Simulation summary

Formula  Case  Method  Remark  Result
otherwise hydrogen-terminated Si(111) surface  band of the symmetric Si-H stretch of SiH3 bonded to Si (one mode per cell) at the reacting site after the step SiH4(g) → SiH3* + H* (at two neighbouring top atoms (bare Si and bare Si)), cell area 1.2 nm²  PBEsol  the product may have lower forms  harmonic wavenumber 2132 cm-1
clean Ge(001)-2×1  band of the antisymmetric deformation of SiH3 bonded to Si (2 modes per cell) at the reacting site after the step Si2H6(g) → Si2H5* + H* (at neighbouring atoms of two dimers in one row (bare Ge and bare Ge)), 2.6 nm² cell  r2SCAN+rVV10  the product may have lower forms  intensity-weighted average harmonic wavenumber 929 cm-1; vibrational wavenumber in the harmonic approximation with hydrogen exchanged for deuterium 668 cm-1
low-cristobalite SiO2(101) (single-silanol coverage: 4.9 nm⁻²)  band of the O-H stretch of weakly hydrogen-bonded OH bonded to Si (one mode per cell) at the reacting site before the step O-H* + SiH2I2 → O-SiH2I* + HI, cell area 1.6 nm²  r2SCAN+rVV10  such values missed their lab check in r2SCAN+rVV10  harmonic wavenumber 3697 cm-1; vibrational wavenumber in the harmonic approximation with hydrogen exchanged for deuterium 2693 cm-1
β-Si3N4(0001) with 6.0 NH2 and 6.0 NH per nm²  band of the Si-N stretch of NH2 bonded to Si (mixed with the motion of the slab's own bonds; one mode per cell) at the reacting site after the step N-H* + Hf(NMe2)4 → N-Hf(NMe2)3* + HNMe2, 1.5 nm² cell  r2SCAN+rVV10  such values missed their lab check in r2SCAN+rVV10; the product may have lower forms  harmonic wavenumber 861 cm-1; vibrational wavenumber in the harmonic approximation with hydrogen exchanged for deuterium 824 cm-1